Computed values

an O vacancy near the interface of SiO2 on Si3N4 (model 2), 3.2 Å into the amorphous SiO2 from interface 1, at a site bonded to 2 Si by HSE06 (remark: one site in one model; shallow levels aren't counted) → stable charge with the Fermi level at the VBM of amorphous Si3N4 2 e, stable charge with the Fermi level at the CBM of amorphous Si3N4 -1 e
galena (PbS) (Fm-3m, no. 225), Ba$_{Pb}$ defect, in the growth that favours it most, with chemical potentials relative to the elements of -3.55 eV for Ba and 0 eV for Pb by r²SCAN+rVV10 with HSE06 band edges (remark: not checked against measurements) → formation energy with Fermi level at valence band top (charge 0) 0.13 eV, formation energy with Fermi level in mid gap 0.13 eV
O vacancy near the o-Hf$_{0.5}$Zr$_{0.5}$O$_2$(100)/a-Al$_2$O$_3$ interface, 2.1 Å into the orthorhombic Hf0.5Zr0.5O2 from interface 2, at a site bonded to 1 Hf + 2 Zr by HISS (remark: one site in one model; a metastable level in HSE06; the same calculation in HSE06 missed its lab check) → transition level above valence band of orthorhombic Hf0.5Zr0.5O2 (0/-1) 5.91 eV, transition level above valence band of orthorhombic Hf0.5Zr0.5O2 (-1/-2) 5.81 eV
N vacancy with 2 H atoms added near the interface between Si$_2$N$_2$O and Si(001), 0.2 Å into the Si from interface 1 by HSE06 (remark: one site in one model; the passivant doesn't stay bonded at the defect; the defect moves or rebonds away from this site) → net spin moment (charge state +2) 1 μB, largest Hirshfeld spin of one atom, on Si (charge state +2) 0.49 μB
alpha-quartz SiO$_2$, nearest-neighbor Sn$_{Si}$–Na$_{i}$ pair, charge 0, spin 1/2, about C1 symmetry by r²SCAN on HSE06 geometries → net spin on all the Na atoms 0.00 electrons, net spin on all the O atoms 0.50 electrons, net spin on all the Si atoms 0.01 electrons, net spin on all the Sn atoms 0.49 electrons
ordered GeSe$_{0.25}$S$_{0.75}$ (P-1, no. 2), Ti$_{Ge}$ defect, an ordered alloy, on the 2i site with 3 S neighbours at a mean 2.44 Å, with the pure elements as reservoirs by HSE06 (remark: a hybrid suits this metal reservoir poorly; not checked against measurements) → formation energy with Fermi level in mid gap -1.78 eV, most stable charge with Fermi level in mid gap 0.00 e, formation energy with Fermi level at valence band top (charge +1) -2.43 eV, formation energy with Fermi level at valence band top (charge 0) -1.78 eV, formation energy with Fermi level at valence band top (charge -2) 1.18 eV
the reaction MoO2Br2* → MoOBr2* + O* on Si-terminated tetragonal MoSi2(112) precovered with 16.9 Si per nm², 1.24 nm² cell by harmonic transition-state theory on rev-vdW-DF2 (remark: this method missed its lab check on clean surfaces' barriers; the layer has a lower arrangement that the search missed; the barrier may be too high, as the path starts above the reactants' lowest state; the surface itself rearranges; counts from the reactant's rearranged layer; the top may be too high, as its layer is in a higher form than the reactant's; may be too fast, as any rise to the separated fragments isn't counted) → log10 of the reaction probability per collision from the gas (300 °C) 0.0
amorphous indium zinc oxide with an atomic In:Zn ratio of 2:1, H atom (neighbours In at 1.81 Å (which has 4 O), In at 2.16 Å (5 O); nearest O at 2.44 and 2.71 Å) at an O vacancy holding two H (charge 0; as two H on metals; the missing O was bonded to 4 In; nearest metals In at 2.1 Å, In at 2.3 Å, In at 2.4 Å, In at 2.8 Å and Zn at 3.7 Å) by HSE06 on r²SCAN geometries (remark: such values missed their lab check, which had only other elements; a learned potential made the glass) → quadrupole coupling C_Q of ²H 0.057 MHz, field-gradient asymmetry η 0.18
one tungsten adatom on a 1×1 commensurate rhenium overlayer two atomic layers thick on Ru(0001) by transition-state theory on r²SCAN+rVV10 (remark: not checked against measurements; the added element's arrangement is assumed) → rate per path of hopping in the easiest direction (25 °C) 300000 s⁻¹, rate per path of hopping in the easiest direction (100 °C) 7.2e+06 s⁻¹, rate per path of hopping in the easiest direction (250 °C) 2.6e+08 s⁻¹, rate per path of hopping in the easiest direction (400 °C) 2e+09 s⁻¹
V-doped 3C-SiC (F-43m) with 6.25% of the Si sites substituted (3.0×10²¹ cm⁻³), periodic array of neutral dopants, at the undoped r2SCAN lattice, site symmetry -42m, no spin-orbit coupling by LAK on r²SCAN geometries (remark: not checked against measurements; another form is close in energy, and other methods may prefer it) → mean energy of the majority-spin V d level in the conduction band (above the valence band edge) 3.15 eV, bottom of the majority-spin V d level in the conduction band (above the valence band edge) 2.17 eV, top of the majority-spin V d level in the conduction band (above the valence band edge) 4.87 eV, filling of the majority-spin V d level in the conduction band 0.0 %, share on V of the majority-spin V d level in the conduction band 63 %
Al(111) clean surface, reaction Et* → CH2=CH2* + H* (ligand's decomposition on a metal; following C2H6 → Et* + H), 1.10 nm² cell by transition-state theory on rev-vdW-DF2//r²SCAN+rVV10 → log10 of the rate constant of crossing the barrier in s⁻¹ (100 °C) -4.6, log10 of the rate constant of crossing the barrier in s⁻¹ (200 °C) -0.9, log10 of the rate constant of crossing the barrier in s⁻¹ (300 °C) 1.6, log10 of the rate constant of crossing the barrier in s⁻¹ (400 °C) 3.3
GaN(10-10) surface with each top-layer Ga capped by one NH$_2$ and each top-layer N by one H, band of the antisymmetric deformation of CH3 bonded to Si (6 modes per cell) at the reacting site after the step N-H* + SiMe3(NMe2) → N-SiMe3* + HNMe2, 1.0 nm² cell by PBEsol (remark: not checked against measurements; another conformer than in r2SCAN+rVV10; the product may have lower forms) → infrared intensity (per cell, field normal to the surface) 5.0 km/mol
(001)-oriented polar orthorhombic ZrO$_2$ (space group Pca2_1) between short-circuited oxygen-terminated IrO$_2$(100) electrodes, 8 cation planes thick, rutile IrO2 strained to fit the film, single domain, polarization counted from cubic fluorite, polarized from bottom to top, with one O moved from the film's outermost layer into the electrode at the bottom interface, one per 80 Å², neutral cell, planes counted from the interface that the polarization points away from by r²SCAN+rVV10 (remark: not checked against measurements; an electrode reconstructed; the film didn't stay uniform, so its phase and any polarization are only the starting ones) → out-of-plane polar cation-anion offset in cation plane 2 0.00 Å, out-of-plane polar cation-anion offset in cation plane 3 0.03 Å, out-of-plane polar cation-anion offset in cation plane 4 0.03 Å, out-of-plane polar cation-anion offset in cation plane 5 0.03 Å, out-of-plane polar cation-anion offset in cation plane 6 0.03 Å, out-of-plane polar cation-anion offset in cation plane 7 0.08 Å
amorphous gallium zinc oxide with an atomic Ga:Zn ratio of 1:2, O atom (of those within 4 Å) whose 1s level changes most at an O vacancy holding two H (charge 0) by r2SCAN (remark: such values missed their lab check; a learned potential made the glass; some sites include a lasting rearrangement of the glass) → size of the quadrupole coupling C_Q of ¹⁷O (mean over 7 sites) 3.28 MHz, size of the quadrupole coupling C_Q of ¹⁷O (lowest of 7 sites) 1.89 MHz, size of the quadrupole coupling C_Q of ¹⁷O (highest of 7 sites) 4.77 MHz, scatter (1σ) of the size of the quadrupole coupling C_Q of ¹⁷O (over 7 sites) 1.03 MHz
gaseous SiF2(OSiMe3), name: difluoro(trimethylsiloxo)silicon by G0W0@ωB97X-D3(BJ)//ωB97X-D3(BJ) (remark: not checked against measurements) → binding energy of occupied level 7 (counted from the highest, with levels of like energy grouped) 14.5 eV, binding energy of occupied level 8 (counted from the highest, with levels of like energy grouped) 14.8 eV, binding energy of occupied level 9 (counted from the highest, with levels of like energy grouped) 14.9 eV, binding energy of occupied level 10 (counted from the highest, with levels of like energy grouped) 15.2 eV, binding energy of occupied level 11 (counted from the highest, with levels of like energy grouped) 15.2 eV, binding energy of occupied level 12 (counted from the highest, with levels of like energy grouped) 15.4 eV
β-Ga$_2$O$_3$, Bi$_{Ga}$ defect, on the Ga site with 6 O neighbours at a mean 2.00 Å, net spin 1 μB at charge +1 and 0 μB at charge 0 by HISS (remark: such values missed their lab check) → relaxation energy (charge +1, from the geometry of charge 0) 1.07 eV, Huang Rhys factor (charge +1, from the geometry of charge 0) 21, effective phonon energy (charge +1, along the +1/0 configuration coordinate) 44 meV, relaxation energy (charge 0, from the geometry of charge +1) 1.16 eV, Huang Rhys factor (charge 0, from the geometry of charge +1) 24, effective phonon energy (charge 0, along the +1/0 configuration coordinate) 43 meV